Calculated properties

Calculations on PdCo₂Sn₂ (#51) with PBEsol yield a total magnetic moment per atom of 0.1 Bohr magnetons per atom.
Calculations on HgCoC4N4Se4 (I-4) (+1.6% biaxial strain in the (001) plane) with TPSS yield a total magnetic moment per atom of 0.2 Bohr magnetons per atom.
Calculations on Mo₂V₂FeCoGa₂ (#115) with PBEsol yield a total magnetic moment per atom of 0.4 Bohr magnetons per atom.
Calculations on GdAgIn (#189) (with the lattice vectors of GdCuIn) with PBEsol yield a total magnetic moment per atom of 2.4 Bohr magnetons per atom.
Calculations on CrNb₂CN₂ (#164) with PBEsol yield a total magnetic moment per atom of 0.4 Bohr magnetons per atom.
Calculations on TiFeIr₆ (#187) with PBEsol (remark: not the ground state) yield a total magnetic moment per atom of 0.2 Bohr magnetons per atom.
With vdW-DF2, we obtain for Hf₂Fe₆B (#225) a total magnetic moment per atom of 0.5 Bohr magnetons per atom.
With r²SCAN, we obtain for La₅V₂O₁₂ (#12) (ferromagnetic order) a total magnetic moment per atom of 0.1 Bohr magnetons per atom.
With HSE06, we obtain for IrCo5Ag2 (Amm2) (+1% uniaxial strain along [001]) (remark: doubtful: the run may have ended in a false, metastable or unconverged electronic or spin state) a total magnetic moment per atom of 1.4 Bohr magnetons per atom.
With r²SCAN, we obtain for UCuSn (#194) a total magnetic moment per atom of 1.0 Bohr magnetons per atom.
Calculations on AlB2-type CrB2 (P6/mmm) with r²SCAN+SOC yield a total magnetic moment per atom of 0.7 Bohr magnetons per atom.
Calculations on Ni₈CuAg (#83) with HSE06 yield a total magnetic moment per atom of 0.6 Bohr magnetons per atom.